First-principles data

Q: What does GGA-PBEsol give for the neutral iridium vacancy in MgIr2O6 (space group P4_2/mnm) (supercell size: 36 atoms)?
A: The density of states within about 0.4 eV of the Fermi energy is 0.504 states/eV per atom.

Q: What does r²SCAN give for a neutral O vacancy (site 2 of 3) in KLaFe2O6 (space group P4/mmm) (40-atom cell)?
A: The density of states within about 0.4 eV of the Fermi energy is 0.178 states/eV per atom, the spin polarization near EF is 11.35 %, the total spin moment per cell is 33.84 μ_B and the max. atomic spin moment ms is 3.612 μ_B.

Q: What does r²SCAN give for the (001) surface of PtNi2 (space group Cmcm) (9.2 Å film)?
A: The vacuum work function is 5.13 eV.

Q: What does r2SCAN+SOC give for a SrCa2Ga2(100) slab (space group I4/mmm) (12.1 Å thick film)?
A: The density of states within about 0.2 eV of the Fermi energy is 0.754 states/eV per atom.